Calculated properties

Crystal	Space group	Functional	R2SCAN gap with the coupling [eV]
BaSb₂S₄	#9	r2SCAN + spin-orbit coupling	1.94
KBrO3	R3m	r2SCAN + spin-orbit coupling	4.11
Sn₂TeSe₃	#6	r2SCAN + spin-orbit coupling	0.10
TlAlMo2O8	P-3m1	r2SCAN + spin-orbit coupling	4.30
KPaP₂	#166	r2SCAN + spin-orbit coupling	1.37
C₁₂H₉NO₃	#2	r2SCAN + spin-orbit coupling	1.69
CdGa₂Cl₈	#12	r2SCAN + spin-orbit coupling	4.31
Au₂CdAt₄	#121	r2SCAN + spin-orbit coupling	0.00
SrPb₂O₂Se	#11	r2SCAN + spin-orbit coupling	2.09
K7NbP4	Pmn21	r2SCAN + spin-orbit coupling	1.72
delta-CsPbI3	Pnma	r2SCAN + spin-orbit coupling	2.16
CdZn₂O₃	#9	r2SCAN + spin-orbit coupling	0.55